[CHGNet 0.3.0+D3(BJ) (machine-learned potential)] CdZnSeTe (space group I212121): softest optical mode frequency at q = 0 (negative if unstable) = 26.02 cm^-1